{"formula": "Al(C2H5)3 adsorbed on the Al/Ni-terminated (110) surface of NiAl precovered with Al at 12.8 nm⁻²", "case": "slab cell with a surface area of 0.94 nm²", "xc": "rev-vdW-DF2", "remark": "this method missed its lab check on clean surfaces; an adsorbed state may be short-lived", "adsorption energy (negative if bound) [eV]": -1.32, "change in adsorption energy from the clean surface (positive if weaker) [eV]": -0.12}
{"formula": "SiCl4 adsorbed on aminated monoclinic HfO2 (001) with surface densities of 3.8 bridging NH2 and 3.8 bridging OH per nm²", "case": "0.95 intact molecules per nm²", "xc": "ωB97M-V//r²SCAN+rVV10", "remark": "not checked against measurements; the surface is metastable, as it has a lower form", "adsorption energy (negative if bound) [eV]": -1.50}
{"formula": "O2 adsorbed on amorphous SiO2 with 4.1 OH per nm²", "case": "coverage 0.69 per nm², intact", "xc": "ωB97M-V//r²SCAN+rVV10", "remark": "the same calculation in r2SCAN+rVV10 missed its lab check; one small patch, and a learned potential made the glass; the surface is metastable, as it has a lower form", "adsorption energy (negative if bound) [eV]": -0.22}
{"formula": "Ru(tmm)(CO)3 adsorbed on Ru(0001) precovered with 10.1 O per nm²", "case": "1.59 nm² cell, tmm: trimethylenemethane", "xc": "rev-vdW-DF2", "remark": "this method missed its lab check on clean surfaces", "adsorption energy (negative if bound) [eV]": -1.45}
{"formula": "B2H6 adsorbed on fluorinated α-Al2O3(0001), with 15.3 bridging F per nm²", "case": "coverage 0.73 per nm², intact", "xc": "r²SCAN+rVV10", "remark": "not checked against measurements", "adsorption energy (negative if bound) [eV]": -0.21}
{"formula": "Hf(NEtMe)4 adsorbed on bare Si(100), with buckled dimers (p(2×2))", "case": "0.42 intact molecules per nm²", "xc": "HSE06-D3//r²SCAN+rVV10", "remark": "the same calculation in r2SCAN+rVV10 missed its lab check", "adsorption energy (negative if bound) [eV]": -4.30}
{"formula": "iPrOH adsorbed on bare InP(110)", "case": "0.68 intact molecules per nm²", "xc": "ωB97M-V//r²SCAN+rVV10", "remark": "the same calculation in r2SCAN+rVV10 missed its lab check", "adsorption energy (negative if bound) [eV]": -1.17}
{"formula": "SF6 adsorbed on a free monolayer of MoS2, with one top S in 16 missing", "case": "coverage 0.72 per nm², intact", "xc": "r²SCAN+rVV10", "remark": "not checked against measurements", "adsorption energy (negative if bound) [eV]": -0.29}
{"formula": "MgCp2 adsorbed on bare Co(0001)", "case": "1.19 intact molecules per nm²", "xc": "r²SCAN+rVV10", "remark": "this method missed its lab check; partly dissociated, with a bond stretched by over 18%; at best metastable, as a reacted form is lower in r2SCAN+rVV10", "adsorption energy (negative if bound) [eV]": -1.57}
{"formula": "CHCCCH/Mo(321)", "xc": "RPBE//rev-vdW-DF2", "remark": "the same calculation in rev-vdW-DF2 missed its lab check", "adsorption energy (negative if bound) [eV]": -4.49, "formation energy (against CH4(g) and H2(g)) [eV]": 4.53}
{"formula": "SiH4 adsorbed on β-Si3N4(0001) with 6.0 Cl and 6.0 NH per nm²", "case": "coverage 0.67 per nm², intact", "xc": "HSE06-D3//r²SCAN+rVV10", "remark": "not checked against measurements", "adsorption energy (negative if bound) [eV]": -0.20}
{"formula": "HN(CH3)2/Ir(111)", "xc": "RPBE//rev-vdW-DF2", "remark": "the same calculation in rev-vdW-DF2 missed its lab check", "adsorption energy (negative if bound) [eV]": -0.54, "formation energy (against CH4(g), NH3(g) and H2(g)) [eV]": 1.65}
{"formula": "SiCl3I(ads) on CoSi(100) with Co/Si termination", "xc": "rev-vdW-DF2", "remark": "this method missed its lab check", "adsorption energy (negative if bound) [eV]": -1.03, "formation energy (against HCl(g), SiH4(g), HI(g) and H2(g)) [eV]": -4.03}
{"formula": "CF2 adsorbed on the bare (111) facet of Rh", "case": "1.01 intact molecules per nm²", "xc": "r²SCAN+rVV10", "remark": "this method missed its lab check", "adsorption energy (negative if bound) [eV]": -3.01}
{"formula": "SiHBr3 adsorbed on Mo/Si-terminated tetragonal MoSi2(110)", "xc": "rev-vdW-DF2", "remark": "this method missed its lab check", "adsorption energy (negative if bound) [eV]": -2.41, "formation energy (against HBr(g), SiH4(g) and H2(g)) [eV]": -4.70}
{"formula": "Mo(CO)6 on (2×1) Si0.5Ge0.5(100) with the dimer dangling bonds saturated by hydrogen, one H per dimer atom", "case": "0.82 intact molecules per nm²", "xc": "r²SCAN+rVV10", "remark": "not checked against measurements; one random arrangement of the alloy", "adsorption energy (negative if bound) [eV]": -0.43}
{"formula": "SiClF3 adsorbed on Si-terminated ZrSi2(021) (axes c < a < b)", "xc": "RPBE//rev-vdW-DF2", "remark": "the same calculation in rev-vdW-DF2 missed its lab check", "adsorption energy (negative if bound) [eV]": 0.11, "formation energy (against HF(g), SiH4(g), HCl(g) and H2(g)) [eV]": -4.05}